Simulation summary

Q: What does r2SCAN meta-GGA give for GaRuLa in C2/m, #12?
A: The volume per atom is 22 Å^3/atom.

Q: What does r2SCAN meta-GGA give for AgYGe2 in P4/mmm, #123?
A: The volume per atom is 20 Å^3/atom.